Calculated properties

formula & space group & case & method & calculated band gap E_g [eV] \\
\hline
tantalum disulfide & R-3m & - & r2SCAN+D3(BJ) & 0.00 \\
Cd5S2Se3 & C2 & (100) surface, 14.2 Å film & HSE06 & 1.64 \\